First-principles data

When an O atom (neighbours Ga at 1.86 Å (which has 4 O), In at 2.12 Å (5 O), In at 2.13 Å (3 O); 2.79 Å from the defect) at an O vacancy holding one H (charge 0; as H on metal; the missing O was bonded to 2 In, 1 Ga and 1 Zn; nearest metals Ga at 1.8 Å, Zn at 1.8 Å, In at 2.3 Å, In at 3.5 Å and In at 3.6 Å) in InGaZnO$_4$ (amorphous, quench rate = 270 K/ps) is calculated with HSE06 on r2SCAN geometries (remark: a learned potential made the glass; this form is never the stable one in HSE06), the N$_s$↑ − N$_s$↓ in the atom's PAW sphere is 0.005 electrons and the p-projected spin density integrated over the atomic PAW sphere is 0.049 electrons.

We ran HSE06 on r2SCAN geometries on an In atom (neighbours O at 2.13, 2.13, 2.14, 2.16, 2.22 and 2.44 Å; nearest metal Zn at 3.02 Å; 3.61 Å from the defect) at an O vacancy (charge +1; the missing O was bonded to 3 Ga; nearest metals Ga at 1.8 Å, Ga at 1.9 Å, Ga at 2.1 Å, Zn at 2.7 Å and Ga at 3.6 Å) in a-InGaZnO (In:Ga:Zn = 1:2:1) (remark: a learned potential made the glass; this form is never the stable one in HSE06) and found that its N$_s$↑ − N$_s$↓ in the atom's PAW sphere is 0.002 electrons, its p-projected spin density integrated over the atomic PAW sphere is 0.002 electrons and its local d spin magnetization in the PAW sphere is 0.001 electrons.